Simulation summary

amorphous-phase InGaZnO4, O atom (bonded to 1 In, 1 Ga and 1 Zn at 1.82 to 2.10 Å) (the lower in coupling of 2 such), defect-free quenched configuration #5; HSE06 on r²SCAN geometries (remark: such values missed their lab check; a learned potential made the glass); ¹⁷O quadrupolar coupling constant C_Q: 5.90 MHz